HSE06 predicts that TlRbBi2S4 (C2) has an average distance from the Tl site to its 6 nearest neighbors of 3.315 Å.
HSE06 predicts that Li2Mg2TlGaO6 (C2) has an average distance from the Tl site to its 6 nearest neighbors of 2.226 Å.
r2SCAN gives TlAu2Sb (#6) an average distance from the Tl site to its 6 nearest neighbors of 2.931 Å.
r2SCAN gives Tl2Se3 (C2/c) an average distance from the Tl site to its 6 nearest neighbors of 2.875 Å.